Calculated properties

PtAlTaO6 (No. 102)
functional: r2SCAN meta-GGA
clamped-ion dielectric permittivity ε(∞): 5.78
vibrational part of the static dielectric constant: 10.3
refractive index: 2.40
Δn: 0.166
sub-bandgap reflectance: 0.170
electronic polarizability: 13.9 Å³ per formula unit

Bi2Ge2S5 (No. 164), electrons as charge carriers
functional: r²SCAN with spin–orbit coupling
remark: The undoped crystal's own electrons and holes change the coefficient by 10 μV/K or more up to 10¹⁹ per cm³ at 600 K and up to 10²⁰ at 900 K, and the second set's often at heavier doping and lower temperature too. Those values, of which some even have their sign reversed, hang on the gap, and on giving electrons and holes the same relaxation time. r2SCAN usually makes a gap too narrow. HSE06 gives these bands a gap of 0.62 eV
thermopower at 900 K for a doping level of 1e+18 cm⁻³: 40 uV/K
thermopower at 900 K for a doping level of 1e+19 cm⁻³: -69 uV/K
thermopower at 900 K for a doping level of 1e+20 cm⁻³: -186 uV/K
thermopower at 900 K for a doping level of 1e+21 cm⁻³: -89 uV/K

FePSe (No. 14), electrons as charge carriers
functional: HSE06 with spin–orbit coupling
thermopower at 600 K for a doping level of 1e+18 cm⁻³: -696 uV/K
thermopower at 600 K for a doping level of 1e+19 cm⁻³: -500 uV/K
thermopower at 600 K for a doping level of 1e+20 cm⁻³: -305 uV/K
thermopower at 600 K for a doping level of 1e+21 cm⁻³: -135 uV/K

Hg3HfSe2Cl6 (No. 14)
functional: r²SCAN+rVV10
root mean square displacement (RMSD) of Hg along the crystallographic a axis at 298 K: 0.198 Å
b-axis RMS displacement of Hg at 298 K: 0.145 Å
root mean square atomic displacement (Hg, ∥ c, 298 K): 0.149 Å
root mean square displacement (RMSD) of Hf along the crystallographic a axis at 298 K: 0.112 Å
b-axis RMS displacement of Hf at 298 K: 0.130 Å
root mean square atomic displacement (Hf, ∥ c, 298 K): 0.124 Å

MgCr5S8 (No. 119)
functional: HSE06 hybrid DFT
clamped-ion dielectric permittivity ε(∞): 7.68
refractive index: 2.77
Δn: 0.022
sub-bandgap reflectance: 0.221
electronic polarizability: 42.6 Å³ per formula unit

CsC4O3N2H4I (No. 2), holes
functional: HSE06 with spin–orbit coupling
thermopower at room temperature for a doping level of 1e+18 cm⁻³: 690 uV/K
thermopower at room temperature for a doping level of 1e+19 cm⁻³: 491 uV/K
thermopower at room temperature for a doping level of 1e+20 cm⁻³: 291 uV/K
thermopower at room temperature for a doping level of 1e+21 cm⁻³: 80 uV/K

CsH2PO3 (P21/c)
functional: r2SCAN meta-GGA
heat capacity per unit mass at constant volume and 298 K: 0.467 J/(g K)

Sr2BiGaS5 (No. 36), T = 300 K
functional: r²SCAN+rVV10
phonon thermal conductivity (κph): 1.7 W/m·K
isotopically pure lattice thermal conductivity: 1.7 W/m·K
lattice thermal conductivity of a polycrystal with 100 nm grains: 1.3 W/m·K
lattice thermal diffusivity: 1.1 mm²/s
volumetric specific heat at constant volume: 1.60 MJ/(m³ K)
heat-capacity-weighted phonon–phonon linewidth in per cent of frequency: 2.5

Cu3AsS4 (Pmn21), at 300 K
functional: r2SCAN meta-GGA
frequency at 50% cumulative lattice thermal conductivity for 100 nm grains: 50 cm^-1
frequency at 90% cumulative lattice thermal conductivity for 100 nm grains: 106 cm^-1

chalcopyrite MgSiP2
functional: r2SCAN meta-GGA
hole effective mass in the Fröhlich model: 0.45 m0
electron effective mass in the Fröhlich model: 0.36 m0

Ge2TeS2 (No. 9)
functional: r²SCAN+rVV10
E_f: -0.1 eV per atom

ZrI3 (No. 193)
functional: PBEsol with spin–orbit coupling
ħω_p,a: 1.1 eV
plasma energy along the c axis: 3.5 eV